DFT results

Q: What does HSE06 give for TlPO3 [P21/c]?
A: The volume is 17.3 Å³/atom.

Q: What does TM give for yttrium manganese aluminum germanide (Y₃MnAl₃Ge₂) [P6̄2m]?
A: The magnetization M is 0.20 μB/atom.

Task: estimate the MACE-MPA-0 (machine-learned potential) result for intermetallic Co₄ZnGa₃ [R3̄m].
Answer: volume 12.0 Å³/atom

Task: estimate the r2SCAN result for neutral Ru on the Co site (RuCo) in magnesium ruthenium cobalt silicide (MgRuCoSi) [F4̄3m] (32-atom supercell).
Answer: electronic density of states near the Fermi level (within about 0.4 eV) 0.593 states/eV per atom

Task: estimate the PET-OMAD-S (machine-learned potential) result for the (1 0 1) surface plane of intermetallic Mg₂HfZn₃ [P4/mmm] (12.0 Å thick).
Answer: surface energy γ 1.35 J/m^2

Q: What does HSE12s give for the (0 0 1) surface plane of SnCdGe₂O₆ [C2/c] (10.5 Å thick)?
A: The theoretical band gap is 2.71 eV.

Task: estimate the PBEsol result for intermetallic Ta₄Mo₃ [R3̄m].
Answer: theoretical band gap 0.00 eV

Task: estimate the LDA result for a nanosheet of Nb₃SBr₇ [P3m1] (2-layer) (remark: doubtful).
Answer: electron affinity (EA) 6.04 eV

Q: What does r2SCAN give for a Sc-for-Mg substitution (ScMg) (3-fold site) in hexagonal Mg₃BN₃ (1 out of 18)?
A: The unit cell dimension a is 3.584 Å, the unit-cell parameter c is 15.69 Å, the average bond length at the dopant site (3 nearest neighbors) is 2.075 Å and the volumetric strain based on volume per atom is 0.789 %.

Q: What does PBEsol give for intermetallic VMo [Fd3̄m]?
A: The electronic density of states near the Fermi level (within about 0.2 eV) is 0.792 states/eV per atom and the mean carrier speed at the Fermi energy is 5.605 10⁵ m/s.

Task: estimate the r2SCAN result for Hg₂Ag₄SiGeS₂Te₆ [Cm].
Answer: formation enthalpy -0.18 eV per atom

Task: estimate the WC result for intermetallic VNi [P4/mmm].
Answer: theoretical band gap 0.00 eV

Q: What does PBEsol give for a Br-for-S substitution (BrS) in CuBS₂ [I4̄2d] (1 out of 16) (remark: doubtful)?
A: The total spin magnetic moment of the cell is 0.181 μB and the largest atomic spin magnetic moment is 0.028 μB.

Task: estimate the PBEsol result for the (101̄1) surface plane of intermetallic Ni₂AgSn₄ [R3̄m] (10.9 Å thick).
Answer: electronic density of states near the Fermi level (within about 0.2 eV) 0.405 states/eV per atom

Task: estimate the BEEF-vdW result for Nb₄Ti₂ZrHfGe₄ [Amm2] (remark: doubtful: it includes the strain energy of another functional's geometry).
Answer: formation enthalpy -0.54 eV per atom

Q: What does r2SCAN give for a Ca-for-Pt substitution (CaPt) in Cu3Au-type Ni₃Pt (1 out of 8) (remark: doubtful: it includes the strain energy of another functional's geometry)?
A: The substitutional energy is 1.66 eV.

Q: What does r2SCAN give for the (0 0 1) surface plane of intermetallic AuCu₂ [I4₁/amd] (23.0 Å thick)?
A: The nearest-neighbor distance averaged over all atoms is 2.608 Å, the z_max − z_min of the slab's atomic positions is 20.93 Å and the smallest interatomic separation is 2.541 Å.

Q: What does HSE06 give for a neutral interstitial H atom (Hᵢ) in intermetallic HfCuGaAl [Pmmm] (32-atom supercell)?
A: The electronic density of states near the Fermi level (within about 0.4 eV) is 0.241 states/eV per atom.

Q: What does r2SCAN give for the (110) surface of MgRuGa [I4mm] (9.0 Å film)?
A: The E_vac − E_F is 4.23 eV.

Q: What does PBEsol give for a neutral native Cu interstitial (Cuᵢ) in strontium copper zinc silicide (Sr₂Cu₄ZnSi₃) [P4̄m2] (30 atoms per supercell, pure elements as reference)?
A: The E_f is 1.41 eV.

Task: estimate the r2SCAN result for a neutral Fe vacancy defect (VFe) in intermetallic Ti₄FeZn [P4/mmm] (24 atoms per supercell, pure elements as reference).
Answer: E_f 1.33 eV

Q: What does PBEsol give for the (0 1 0) surface plane of barium copper hafnium sulfide (Ba₂Cu₂HfS₅) [C2/m] (5.8 Å thick)?
A: The surface energy γ is 0.77 J/m^2.

Task: estimate the LDA result for GdNbO4 [C2/c].
Answer: largest atomic spin magnetic moment 6.908 μB

Task: estimate the optPBE-vdW result for Br substituting for Se (next to 1 Cu and 2 Sb) in BaCu2Sb2Se6 [P-1] (1 in 18) (remark: doubtful: it includes the strain energy of another functional's geometry).
Answer: substitutional energy -0.65 eV

Q: What does BLYP give for the (101) surface of Hf4SiP [P4/mcc] (6.0 Å film) (remark: doubtful: it includes the strain energy of another functional's geometry)?
A: The surface energy γ is 1.55 J/m^2.

Q: What does HSEsol give for ordered GaAs₀.₁₂₅Sb₀.₈₇₅ [Amm2]?
A: The theoretical largest eigenvalue gap in the neighborhood of the Fermi level is 0.807 eV and the theoretical occupied-unoccupied gap is 0.807 eV.

Task: estimate the HSE06 result for In8P3As5 [R3m].
Answer: theoretical largest eigenvalue gap in the neighborhood of the Fermi level 0.633 eV and theoretical occupied-unoccupied gap 0.633 eV

Task: estimate the PET-MAD-S 1.6 (machine-learned potential) result for intermetallic SrAgIn₂ [R3̄m].
Answer: bulk elastic modulus 39 GPa

Task: estimate the WC result for the (1 1 0) surface plane of B2 RuV [Pm3̄m] (10.5 Å thick).
Answer: electronic density of states near the Fermi level (within about 0.2 eV) 1.220 states/eV per atom

Task: estimate the WC result for the (112̄0) surface plane of cesium manganese vanadium chloride (CsMnVCl₆) [P312] (6.3 Å thick).
Answer: ionization potential 5.48 eV

Q: What does HSE06 give for yttrium palladium aluminum silicide (Y₃PdAl₃Si₂) [P6̄2m]?
A: The theoretical band gap is 0.00 eV.

Task: estimate the HSE06 result for the (1 1 0) surface plane of intermetallic HfRuCoAl [F4̄3m] (8.6 Å thick) (remark: doubtful: it includes the strain energy of another functional's geometry).
Answer: surface energy γ 2.71 J/m^2